Calculated properties

Q: What does ωB97M-V/SMD//B3LYP-D4 give for IM2 in NH$_{3}$-assisted H2O cleavage of the Si–Ge bond of the SiGe model cluster Si(OH)$_{3}$–GeH$_{3}$ in water (3 further explicit waters, etchant at 1 mol/L, associative path; at this point: adduct)?
A: The Si-Ge Wiberg bond order (bond to the leaving group) is 0.82, the intrinsic atomic orbital charge on the central Si is 1.57 e and the intrinsic atomic orbital charge on the leaving Ge is 0.07 e.